{"compound": "amorphous In-Ga oxide (In:Ga = 1:1)", "system": "In atom (neighbours O at 2.04, 2.07 and 2.20 Å; nearest metal Ga at 3.03 Å; 1.58 Å from the defect) with the most spin in its sphere at an O vacancy with one H 3.2 Å away (charge 0; as H on metal; the missing O was bonded to 1 In and 2 Ga; the metals nearest to the vacant site are In at 1.6 Å, Ga at 2.0 Å, Ga at 2.7 Å, Ga at 3.5 Å and In at 3.7 Å)", "method": "r2SCAN", "remark": "not checked against measurements; a learned potential made the glass; this method's Ga and In couplings were 30 to 70% too small in two measured radicals; the isotropic part lacks core polarization; this form is never the stable one in HSE06", "¹¹⁵In isotropic hyperfine coupling constant [MHz]": 4876, "smallest-magnitude principal value of the ¹¹⁵In hyperfine tensor [MHz]": 4763, "¹¹⁵In hyperfine coupling tensor principal component (intermediate in magnitude) [MHz]": 4766, "¹¹⁵In HFCC (largest-magnitude principal component) [MHz]": 5099}
{"compound": "amorphous multicomponent oxide with In, Ga and Zn cations in a mole ratio of 5:1:6", "system": "In atom (neighbours O at 2.08, 2.12, 2.13, 2.15 and 2.17 Å; nearest metal Zn at 3.02 Å; 4.37 Å from the defect) at an O vacancy with one H 2.4 Å away (charge 0; as H on metal; the missing O was bonded to 2 In and 2 Zn; the metals nearest to the vacant site are In at 1.8 Å, In at 2.0 Å, In at 2.5 Å, Zn at 2.5 Å and Zn at 2.8 Å)", "method": "HSE06 on r2SCAN geometries", "remark": "not checked against measurements; a learned potential made the glass; it may ionize in a larger cell; this method's Ga and In couplings were 30 to 70% too small in two measured radicals; the isotropic part lacks core polarization; this form is never the stable one in HSE06", "¹¹⁵In isotropic hyperfine coupling constant [MHz]": 56.4, "smallest-magnitude principal value of the ¹¹⁵In hyperfine tensor [MHz]": 52.9, "¹¹⁵In hyperfine coupling tensor principal component (intermediate in magnitude) [MHz]": 53.2, "¹¹⁵In HFCC (largest-magnitude principal component) [MHz]": 63.1}